vacant O site near the interface of SiO₂ on both polar faces of GaN, 0.7 Å into the amorphous SiO2 from interface 1, the Ga face, (0001), of GaN against SiO2, total charge +2, reaction: H in the O vacancy + H on a nearby anion → the vacancy + H2 / HISS + transition-state theory with a kT/h prefactor (remark: one path at one site in one model; not checked against measurements) / common logarithm of the zero-point-corrected back-reaction rate in s⁻¹ at 125 °C: -1.1 / common logarithm of the zero-point-corrected back-reaction rate in s⁻¹ at 400 °C: 4.9
cubic Si [Fd-3m], non-dissociated screw dislocation, dislocation with b = 1/2⟨110⟩ lying along ⟨110⟩, lowest-lying core structure located, periodic dipole model, 19 Å between cores / dielectric-dependent r²SCAN hybrid on r²SCAN geometries (remark: not checked against measurements; a split core, whose energy depends on the cell; the lowest core is split in two, so its energy depends on the cell) / E_core + Eel per unit length of dislocation: 0.872 eV/Å
a-In–Ga–Zn–O with cation ratio In:Ga:Zn = 2:2:1, O atom (bonded to 1 In, 1 Ga and 2 Zn at 1.91 to 2.29 Å), non-defective cell, melt-quench realization 4 / LAK on r²SCAN geometries (remark: such values missed their lab check; a learned potential made the glass) / ¹⁷O QCC (C_Q): -3.40 MHz
perovskite SrTiO₃:La,N (1 La_Sr + 1 N_O per 8 f.u.), most favorable arrangement found, cell and ions relaxed, space group C2, referred to pseudo-cubic axes a ≤ b ≤ c / DFT-LDA (remark: not checked against measurements; functionals disagree on whether it's polar; the cell is polar, so this may be a frozen ferroelectric's response; omits the quantum motion that keeps real SrTiO3 non-polar; includes local shifts around the defects) / ionic polarisation (point-charge model, formal valences): 4.1 μC cm⁻²
bare IrO2(110) / r²SCAN+rVV10 (remark: the thin slab distorts) / work function: 6.1 eV
SiOH* on mixed Ru/Si-terminated RuSi(110) (CsCl structure) / optB88-vdW//rev-vdW-DF2 (remark: the same calculation in rev-vdW-DF2 missed its lab check) / formation energy taking H₂O(g), SiH₄(g) and H₂(g) as reference states: -1.45 eV
Ca5Ag3 [I4/mcm], r2SCAN structure / r²SCAN with spin–orbit coupling / ρλ along the a axis at constant λ: 20.3 ×10⁻¹⁶ Ω m² / ρλ along the c axis at constant λ: 24.0 ×10⁻¹⁶ Ω m² / product of bulk resistivity and electron mean free path ρ0λ (constant λ, conductivity averaged over directions): 21.4 ×10⁻¹⁶ Ω m²
an isolated pair of neutral Ar and Cs atoms, lowest electronic state found, relative to the separate atoms / scalar-relativistic LDA (remark: not checked against measurements) / potential energy of interaction with the atoms 1.2 Å apart: 92.44 eV / potential energy of interaction with the atoms 1.3 Å apart: 65.49 eV / potential energy of interaction with the atoms 1.4 Å apart: 47.35 eV / potential energy of interaction with the atoms 1.5 Å apart: 34.34 eV / potential energy of interaction with the atoms 1.6 Å apart: 25.10 eV / potential energy of interaction with the atoms 1.8 Å apart: 13.41 eV
aqueous equilibrium [Au(H2O)2]⁺ + SO4²⁻ ⇌ [Au(SO4)(H2O)]⁻ + H2O, ligand, in any protonation state: sulfate / r²SCAN-D4/SMD//B3LYP-D4 with 12 explicit outer waters (remark: the same calculation in ωB97M-V/SMD missed its lab check; the method's mean absolute error on like measurements is 1.9 log units) / log10 K_assoc at T = 25 °C: 3.4
gaseous RhI3 / ωB97M-V//PBE0-D3(BJ) / ground-spin-state multiplicity: 1
aqueous-phase complexation reaction TaO(OH)₃(H₂O)₂ + C₂H₄O₃ ⇌ Ta(C₂H₂O₃)(OH)₃(H₂O) + 2 H₂O, ligand, in any protonation state: glycolate / ωB97M-V/SMD//B3LYP-D4 with no outer waters (remark: not checked against measurements, and ωB97M-V/SMD's mean absolute error on binding constants is 8.1 log units) / decadic logarithm of Keq at 25 °C: 10.2 / standard-state reaction Gibbs free energy (25 °C): -58.5 kJ mol⁻¹
polar o-ZrO₂ with 6.25% of the cations replaced by Cr and 1.56% of the O sites left vacant as compensation, 0 GPa, Zr₃₀Cr₂O₆₃ quasirandom supercell, single configuration / r2SCAN meta-GGA (remark: not checked against measurements) / direction-averaged optical permittivity: 5.06
an isolated pair of neutral V and Os atoms, lowest electronic state found / scalar-relativistic r²SCAN / E(next) − E(lowest) for the electron configurations found at R = 0.7 Å: 0.56 eV / E(next) − E(lowest) for the electron configurations found at R = 0.8 Å: 0.73 eV / E(next) − E(lowest) for the electron configurations found at R = 0.9 Å: 0.68 eV / E(next) − E(lowest) for the electron configurations found at R = 1 Å: 0.57 eV / E(next) − E(lowest) for the electron configurations found at R = 1.1 Å: 0.37 eV / E(next) − E(lowest) for the electron configurations found at R = 1.2 Å: 0.09 eV
rutile MgF2 [P42/mnm], Zn on Mg's site / r2SCAN meta-GGA / number of unpaired electrons in the +1 charge state: 1 / number of unpaired electrons in the 0 charge state: 0.0 / number of unpaired electrons in the -2 charge state: 0.0
Rh(211) with adsorbed Rh(CH₃)(CO)₂ / r²SCAN+rVV10//rev-vdW-DF2 (remark: the same calculation in rev-vdW-DF2 missed its lab check; the slab's lower magnetic state isn't used) / formation energy taking Rh(s), CH₄(g), H₂O(g) and H₂(g) as the reference states: 2.18 eV
non-defect Zn-O bond near the interface of a-InGaZnO₄ covered by a-HfO₂, 0.4 Å into the amorphous HfO2 from interface 1, total charge 0, reaction: Zn-O + H2 → Zn-H + H-O / r²SCAN + harmonic transition-state theory (remark: one path at one site in one model; the reactants have a lower arrangement; only H's modes are counted; no tunnelling; not checked against measurements) / hydrogen/deuterium rate ratio of the forward reaction at 125 °C: 3.4 / hydrogen/deuterium rate ratio of the forward reaction at 400 °C: 2.5
Ruddlesden-Popper form of Ca₂HfO₄, stress-free, space group Pbca / r²SCAN+rVV10 (remark: not checked against measurements) / VBM O fraction: 0.93 / VBM Ca fraction: 0.05 / Hf-projected weight of the conduction band edge: 0.76 / Ca-projected weight of the conduction band edge: 0.19 / O-projected weight of the conduction band edge: 0.05
bare (010) surface of NiSi (space group Pnma, b < a and b < c), surface Ni atom (bonded to H and 4 Si, and to Si of the adsorbate; 0.1 Å above the adsorbate-free surface's top heavy atom) beside reacted SiH2 (split into SiH (on Ni and Si) and H (on Ni)), surface coverage 0.89 nm⁻² / r²SCAN on r²SCAN+rVV10 geometries (remark: the thin slab distorts; the surface is metastable, as it has a lower form; other products may be lower) / ground-state partial charge on Ni from Bader analysis: -0.46 e / Bader charge on core-ionised Ni, counting the hole's positive charge: -0.08 e
α-quartz SiO2 [P3221], interstitial Au, charge +2, spin 1/2, about C2 symmetry, nucleus: Si with 4 O at 1.57 to 1.70 Å, 2.91 Å from the atom with the most spin, mean of 2 alike / r²SCAN on HSE06 geometries / N↑ − N↓ in the atom's Voronoi cell: 0.000 electrons
sinoite (Si₂ON₂), cerium replacing silicon, chemical potentials referenced to the elemental phases / rev-vdW-DF2 with HSE06 band edges (remark: not converged with the cell's size; not checked against measurements) / formation energy ΔEf with the Fermi level at the center of the bandgap: 1.98 eV / energetically most favorable charge state, Fermi level halfway between VBM and CBM: 0.00 e
dissociative electron capture by gaseous MgF(NH₂) to give Mg(NH₂) + F⁻ / CCSD(T)//ωB97X-D3(BJ) (remark: not checked against measurements) / thermodynamic energy threshold E_thr at 0 K: 2.80 eV
carbon-containing Σ = 7 (321)[-111] symmetrical tilt boundary in body-centred cubic Mo, interstitial site, solute coverage 2.69 atoms/nm² / r2SCAN meta-GGA (remark: the solute changed the boundary's structure) / min. C-Mo interatomic distance, d_min: 2.13 angstrom / Bader charge of the C solute: -1.48 e / increase in normal expansion over the pure, solute-free grain boundary: 0.07 angstrom
cubic RuTi [Pm-3m], H bound to the Ti vacancy, H coordinated by 2 Ru and 2 Ti, vacancy formation energy included, H referenced to H₂ gas and removed Ti to elemental Ti / RPBE on rescaled r²SCAN geometries (remark: not checked against measurements) / dissolution energy neglecting zero-point vibrations: 3.15 eV
O(2×2)/Ru(0001) surface with hcp-site O at 1/4 ML coverage, C atom (bonded to 2 H and 2 C; 1.9 Å above the adsorbate-free surface's top heavy atom) of intact adsorbed butanal, surface coverage 0.99 nm⁻² / r²SCAN ΔSCF on r²SCAN+rVV10 geometries (remark: its lab check passed, but had no case like this) / C 1s binding energy (referenced to the Fermi level, calibrated to one measured line): 284.23 eV
Ti(NH2)F adsorbed on N/Ti-terminated TiN(100) / rev-vdW-DF2 / shortest Ti-N distance (adsorbate Ti, surface N): 1.86 angstrom / shortest Ti(adsorbate)–Ti(surface) bond length: 2.90 angstrom / shortest F-Ti distance (adsorbate F, surface Ti): 2.23 angstrom / shortest N-Ti distance (adsorbate N, surface Ti): 2.26 angstrom / Ti–F bond length in the adsorbate: 1.91 angstrom / Ti–N bond length in the adsorbate: 2.03 angstrom
dissociation of adsorbed MoNBr₂ into adsorbed MoNBr and Br on Mo/N-terminated β-Mo₂N(001) / rev-vdW-DF2 (remark: the saddle has no imaginary mode on a rigid slab; an earlier saddle may be higher) / breaking Mo-Br bond distance at the TS: 3.61 angstrom / q_Bader(ads) at the TS: -1.37 e / zero-point energy correction to the forward activation energy: -0.02 eV
transition state for conversion of AlH(CH₃)₂ and N₂H₄ into Al(NH₂NH)(CH₃)₂ and H₂ by homogeneous vapor-phase protonolysis, singlet PES / ωB97X-D3(BJ) / length of the forming H–H bond: 1.00 angstrom / H-H Mayer bond order (forming bond): 0.49
a-In–Ga–Zn–O with cation ratio In:Ga:Zn = 3:1:1, O atom (bonded to 1 Ga and 2 Zn; 2.75 Å from the defect) at an O vacancy holding two H (charge +2; as one H on metal and a hydroxyl; the missing O was bonded to 1 In and 3 Zn; nearest metals In at 2.0 Å, Zn at 2.1 Å, Zn at 2.3 Å, Zn at 2.8 Å and Zn at 3.1 Å) / LAK on r²SCAN geometries (remark: such values missed their lab check; a learned potential made the glass) / ¹⁷O QCC (C_Q): 4.09 MHz
amorphous In-Zn oxide (In:Zn = 1:2), O atom (bonded to 4 Zn; 3.82 Å from the defect) at interstitial H (charge -1; as a hydroxyl; nearest metals Zn at 2.3 Å, Zn at 2.6 Å, Zn at 2.6 Å, Zn at 2.6 Å and Zn at 2.7 Å) / HSE06 on r²SCAN geometries (remark: such values missed their lab check; a learned potential made the glass; it may ionize in a larger cell; metals trap two of the electrons, and in HSE06 such forms are almost never as stable as charge +1) / ¹⁷O QCC (C_Q): 2.10 MHz
hydrogen interstitial defect in amorphous In-Ga-Zn oxide of metal composition In:Ga:Zn = 2:1:2 / HISS + transition-state theory with r²SCAN prefactors (remark: a learned potential made the glass; the activation energy is too high, to judge by measurements) / σ(Ea) of the defect diffusivity across samples, q = +1, T = 100–400 °C: 0.24 eV
bare W(110), reaction HfI4 → HfI3* + I* at a full inhibitor layer of (dimethylamino)trimethylsilane (bound by SiMe3(NMe2) → SiC5H14N* + ½ H2; 2.0 per nm²), 1.48 nm² cell, gas at 10 Pa / transition-state theory on r²SCAN+rVV10 (remark: not checked against measurements; from a constrained structure, not a true saddle; the inhibitors move aside, over an unknown barrier; the rate leaves out the wait in a deeper state, so may be far too fast; the top may be a constrained point on the way into the layer; with estimated vibrations) / log10(net TOF / s⁻¹) at 150 °C, without competing reactions: 1.8 / log10(net TOF / s⁻¹) at 250 °C, without competing reactions: 1.3 / log10(net TOF / s⁻¹) at 350 °C, without competing reactions: 0.9
the aqueous cleavage of the Ge-O bond of Ge(OH)3-OSiH3 (a cluster model of SiGe's oxide) by HO2⁻ (keeping its O-O bond), 3 further explicit waters, etchant at 1 mol/L, associative path / LC-ωPBE-D3(BJ)/SMD//B3LYP-D4 (remark: this method missed its lab check; the change with temperature is unreliable) / decadic logarithm of the Eyring–Polanyi rate per bond in s⁻¹ at 80 °C with etchant at 1 mol dm⁻³: 6.1